First-principles data

Crystal & Case & Method & Remark & Result \\
\hline
bare β-Si$_3$N$_4$ (0001) surface & N atom (in C8H19N2Si; bonded to C and Si, and to Si of the surface; N-C 1.49 Å, N-Si 1.75 Å, N-surface Si 1.71 Å) of reacted SiH2(NHtBu)2 (split into C8H19N2Si (on N and Si), H (on Si) and 2 × H (on N)), adsorbate coverage of 0.67 per nm² & HSE06 ΔSCF on r2SCAN+rVV10 geometries & not checked against measurements; the surface is metastable, as it has a lower form; other products may be lower & core-level N 1s binding-energy shift (relative to N bonded to H, C and Si in gaseous SiH2(NHtBu)2) -0.51 eV \\
hexagonal BN & magnesium at the boron position paired with a nitrogen-on-boron antisite defect, at the measured lattice, charge -1, atom: N with 2 B at 1.38 to 1.39 Å and 1 Mg at 1.91 Å, 1.6 Å from the defect & r2SCAN ΔSCF & such values missed their lab check & core-level N 1s binding-energy shift (relative to the perfect crystal) -3.24 eV; initial-state part of the N 1s shift (relative to the perfect crystal) -3.17 eV; final-state (screening) part of the N 1s shift (relative to the perfect crystal) -0.07 eV \\
surface-hydroxylated m-HfO$_2$(-111) (2.3 OH_t and 2.3 OH_br per nm²) & N atom (in C8H24N4Ta; bonded to 2 C and Ta, and to Hf of the surface) of the adsorbed product of the step O-H* + Ta(NMe2)5 → O-Ta(NMe2)4* + HNMe2, adsorbate coverage of 0.76 per nm² & HSE06 ΔSCF on r2SCAN+rVV10 geometries & not checked against measurements; the product may have lower forms & core-level N 1s binding-energy shift (relative to N bonded to 2 C and Ta in gaseous Ta(NMe2)5, a mean over 5 such atoms) -0.05 eV \\
bare AlN(10-10) & N atom (bonded to H and 2 Si, and to Al of the surface; donating an H bond to N) of intact adsorbed SiMe3(NHSiMe3), coverage 0.59 per nm² & PBEsol ΔSCF on r2SCAN+rVV10 geometries & not checked against measurements; at best metastable, as a reacted form is lower & core-level N 1s binding-energy shift (relative to N bonded to H and 2 Si in gaseous SiMe3(NHSiMe3)) 0.82 eV \\
hydroxylated monoclinic ZrO$_2$(-111) surface (4.5 bridging OH/nm²) & N atom (bonded to 2 C and Si) of intact adsorbed SiH3(NiPr2), adsorbate coverage of 0.75 per nm² & r2SCAN ΔSCF on r2SCAN+rVV10 geometries & not checked against measurements; a bond of the surface opens & core-level N 1s binding-energy shift (relative to N bonded to 2 C and Si in gaseous SiH3(NiPr2)) -1.69 eV; initial-state part of the N 1s shift (relative to N bonded to 2 C and Si in gaseous SiH3(NiPr2)) -0.45 eV; final-state (screening) part of the N 1s shift (relative to N bonded to 2 C and Si in gaseous SiH3(NiPr2)) -1.24 eV \\
GaN with Si$_3$N$_4$ films on its polar faces & N atom (bonded to 3 Ga at 1.87 to 1.88 Å; 3.6 Å from the defect's centre; 0.8 Å into the GaN from the interface at the N face (000-1) of GaN) at a Si dangling bond (backed by three N) (charge 0; spin moment 1 μB; 1.0 Å into the amorphous Si3N4 from the interface at the N face (000-1) of GaN) in a stack & PBEsol ΔSCF on HSE06 geometries & atoms' shifts narrowly missed their lab check; one small model of the interface; the mean of any spin-split line & core-level N 1s binding-energy shift (relative to the same atom without the defect) 0.00 eV \\
pristine am-InGaZnO$_4$ surface & N atom (in C2H6N; bonded to 2 C, and to Ga of the surface) of the adsorbed product of the step Ta(NMe2)5 → Ta(NMe2)4* + NMe2*, adsorbate coverage of 0.86 per nm² & HSE06 ΔSCF on r2SCAN+rVV10 geometries & not checked against measurements; one small patch, and a learned potential made the glass; the product may have lower forms & core-level N 1s binding-energy shift (relative to N bonded to 2 C and Ta in gaseous Ta(NMe2)5, a mean over 5 such atoms) 1.10 eV \\
Al2SiO5 on GaN(0001) & N atom (bonded to 3 Ga at 1.85 to 1.86 Å; 0.0 Å from the defect's centre; 1.1 Å into the GaN from the interface at the N face (000-1) of GaN) at an N dangling bond (backed by three Ga) (charge -1; 1.1 Å into the GaN from the interface at the N face (000-1) of GaN) in a stack & PBEsol ΔSCF on HSE06 geometries & atoms' shifts narrowly missed their lab check; one small model of the interface & core-level N 1s binding-energy shift (relative to the same atom without the defect) -2.43 eV; initial-state part of the N 1s shift (relative to the same atom without the defect) -1.94 eV; final-state (screening) part of the N 1s shift (relative to the same atom without the defect) -0.49 eV \\